An As-on-Ge substitution in Ca3IrIn3Ge2 [P31m] (1/6 substitution) was studied in PBEsol, where its substitution energy equals -0.97 eV. Within HSE06, a C-on-P substitution in B4N3P [Amm2] (1/8 substitution) (remark: doubtful: it includes the strain energy of another functional's geometry) is found to have a substitution energy of -2.77 eV. Within r2SCAN, a Co-on-Ni substitution (8-fold site) in YbNi5 [P6/mmm] (1/30 substitution) (remark: doubtful: it includes the strain energy of another functional's geometry) is found to have a substitution energy of 0.25 eV. A Zn-on-Ge substitution in calcium metagermanate perovskite [Pnma] (1/8 substitution) was studied in MACE-MPA-0 (machine-learned potential), where its substitution energy equals 2.90 eV.